First-principles data

When an O atom (bonded to 2 Ga and 1 Zn; 2.94 Å from the defect) at interstitial H (charge -1; as H on metal; nearest metals Ga at 1.5 Å, Zn at 2.0 Å, Ga at 3.0 Å, Ga at 3.3 Å and Ga at 3.3 Å) in amorphous Ga-Zn oxide (Ga:Zn = 5:1) is calculated with r²SCAN (remark: such values missed their lab check; a learned potential made the glass; usually not the lowest form at this charge; includes a lasting rearrangement of the glass), the C_Q (e²qQ/h) of ¹⁷O is 5.48 MHz and the quadrupole asymmetry parameter η is 0.23. We ran LAK on r2SCAN geometries on an O atom (bonded to 3 Ga at 1.87 to 1.90 Å) in amorphous InGaO_x (In/Ga = 1/5) (defect-free, quenched sample 5) (remark: such values missed their lab check; a learned potential made the glass) and found that its C_Q (e²qQ/h) of ¹⁷O is 5.24 MHz.